* pyrite-type platinum diphosphide: HSE06 computed smallest direct gap 2.206 eV
* magnesium oxide (MgO), (101̄0) slab, t ≈ 14 Å, outermost Mg atoms replaced with Cd: HSE06@PBE computed smallest direct gap 2.989 eV
* monoclinic Sc₄AlGaN₆ (space group C2/m): r2SCAN0 computed smallest direct gap 3.727 eV
* rhombohedral Pb₂TeS (space group R3̄m), (112̄0) face, 4.4 Å thick: HSEsol computed smallest direct gap 2.186 eV